CuMgBaAs₂ in I-4m2, no. 119
functional: GGA-PBEsol
ΔEf: -0.69 eV/atom

W₂TiZrSi₂ in P4mm, no. 99
functional: PET-MAD-S 1.6 (machine-learned potential)
mean atomic volume: 16.4 Å^3/atom

BiSbTi₄O₁₁ in Cm, no. 8
functional: HSE
ΔEf: -2.60 eV/atom

B₃P₂Sb in P3m1, no. 156, biaxially strained by -1% in the (0001) plane
functional: DFT-LDA
calculated lowest direct band-gap energy E_dir: 1.720 eV